{"formula": "GaN(0001), with OH on three in four of the top Ga atoms and H2O on the rest", "case": "reaction MoCl5 → MoCl5* (in which the surface's O-H bond parts), 1.05 nm² cell", "xc": "HSE06-D3(BJ)//r2SCAN+rVV10", "remark": "r2SCAN+rVV10 missed its lab check on barriers; a lower, reacted state exists; from a constrained structure, not a true saddle; includes a surface proton's move; the polar slab has an unscreened field; the slab has a lower form", "activation barrier relative to the adsorbed state [eV]": 1.63}
{"formula": "Cu2O(100), 5.6 bridging OH per nm², as native-oxide model for Cu, with O-MoOF3* from MoOF4 + O-H* → O-MoOF3* + HF", "case": "reaction MoOF3* + H2 → MoHF3(OH)*, 1.43 nm² surface unit cell", "xc": "optB88-vdW//r2SCAN+rVV10", "remark": "not checked against measurements; the precursor's own reaction is doubtful", "activation barrier relative to the adsorbed state [eV]": 1.67, "apparent activation energy relative to the separated reactants [eV]": 1.57, "reaction energy to the adsorbed products, relative to the separated reactants [eV]": 1.12}
{"formula": "bare Co(0001) surface", "case": "reaction [C2H3O2]* + CoCp2 → C5H5* + [C2H3O2]Co(C5H5)* (CoCp2 = bis(cyclopentadienyl)cobalt) at a full inhibitor layer of acetic acid (bound by AcOH → C2H3O2* + ½ H2; 6.8 per nm²), less one molecule per cell,, 1.47 nm² surface unit cell", "xc": "rev-vdW-DF2//r2SCAN+rVV10", "remark": "not checked against measurements; an unconfirmed saddle; its electronic state is in doubt", "activation barrier relative to the adsorbed state [eV]": 1.77}
{"formula": "amorphous Si3N4 with 4.3×10¹⁴ cm⁻² NH2 and 4.3×10¹⁴ cm⁻² NH", "case": "reaction C4H11O3Si* + H2O → Si(nBu)(OH)3 + OH* at a full inhibitor layer of butyltrihydroxysilane (bound by Si(nBu)(OH)3 + NH2* → SiC4H11O3* + NH3; 3.4 per nm²), 1.16 nm² surface unit cell", "xc": "r2SCAN+rVV10", "remark": "this method missed its lab check on layers' densities and losses; its edge-sharing tetrahedra may be unusually reactive; one patch of a glass that a learned potential made; the slab has a lower form", "activation barrier relative to the adsorbed state [eV]": 1.70, "apparent activation energy relative to the separated reactants [eV]": 1.17, "reaction energy to the adsorbed products, relative to the separated reactants [eV]": 0.03, "ΔEr for non-interacting reactants going to non-interacting products [eV]": 1.29, "by-product desorption energy [eV]": 1.26}
{"formula": "amorphous HfO2 film surface with an areal OH density of 6.7/nm²", "case": "reaction C2H5S* + H2O → EtSH + OH* at a full inhibitor layer of ethanethiol (bound by EtSH + OH* → C2H5S* + H2O; 3.3 per nm²), 1.19 nm² surface unit cell", "xc": "HSE06-D3(BJ)//r2SCAN+rVV10", "remark": "r2SCAN+rVV10 missed its lab check on layers' densities and losses; one patch of a glass that a learned potential made; the reference surface relaxed to a lower form; the saddle may be that of another motion", "activation barrier relative to the adsorbed state [eV]": 0.69, "apparent activation energy relative to the separated reactants [eV]": 0.08}
{"formula": "amorphous-like RuO2 layer on Ru(0001) with 3.8 surface OH per nm² (modelling Ru's native oxide)", "case": "reaction AlMe2(OiPr) → AlMe(OiPr)* + Me* (AlMe2(OiPr) = isopropoxodimethylaluminium), 1.57 nm² surface unit cell", "xc": "rev-vdW-DF2//r2SCAN+rVV10", "remark": "r2SCAN+rVV10 missed its lab check on barriers; a higher saddle may lie on the way; a lower, reacted state exists; a structure isn't fully relaxed; its electronic state is in doubt; one patch of a glass that a learned potential made; the adsorbed molecule has a nearly broken bond; the reference surface relaxed to a lower form", "activation barrier relative to the adsorbed state [eV]": 0.10}
{"formula": "bare Mo(110) surface", "case": "reaction MoF6 → MoF6* (between the inhibitors) at a full inhibitor layer of butanal (bound by butanal → C4H7O* + ½ H2; 5.9 per nm²), less one molecule per cell,, 1.54 nm² surface unit cell", "xc": "r2SCAN+rVV10", "remark": "not checked against measurements; the adsorbed precursor is ionized, so this holds only at about one per cell; the top may be a constrained point on the way into the layer", "activation barrier relative to the adsorbed state [eV]": 0.41}
{"formula": "hydroxylated (-111) surface of monoclinic ZrO2, with 4.5 bridging OH groups per nm²", "case": "reaction C2H5O* + H2 → EtOH + H* at a full inhibitor layer of ethanol (bound by EtOH + OH* → C2H5O* + H2O; 4.5 per nm²), 1.33 nm² surface unit cell", "xc": "optB88-vdW//r2SCAN+rVV10", "remark": "r2SCAN+rVV10 missed its lab check on layers' densities and losses", "activation barrier relative to the adsorbed state [eV]": 1.43, "apparent activation energy relative to the separated reactants [eV]": 1.29, "reaction energy to the adsorbed products, relative to the separated reactants [eV]": 0.94, "ΔEr for non-interacting reactants going to non-interacting products [eV]": 2.10, "by-product desorption energy [eV]": 1.16}